Calculated properties

Calculations on Li₂HfCl₆ (lithium hafnium chloride) (space group R-3) (-3% axial strain along [11-20] at fixed cross-section) with optB88-vdW yield an E_strain of 3.508 meV atom⁻¹ and a stress along the uniaxial loading direction (positive for tension) of -1.789 GPa.
Calculations on intermetallic Ta₄CuPtAl₄ (space group Amm2) with HSE06 hybrid DFT yield a bulk modulus B_0 of 174 GPa.
With r2SCAN meta-GGA, we obtain for intermetallic Ru₂Ni (space group P-3m1) a phonon-limited in-plane resistivity ρ_ab at 300 K of 14.17 μΩ-cm, a c-axis ρ_e-ph at 300 K of 20.96 μΩ-cm, an electron-phonon coupling parameter of 0.754 and an electron MFP at 300 K of 3.277 nm.
With r2SCAN+rVV10, we obtain for HfTiMnNi (space group P4mm) a density of states within about 0.2 eV of the Fermi energy of 0.654 states/eV per atom and an avg. Fermi velocity v_F of 3.485 10⁵ m/s.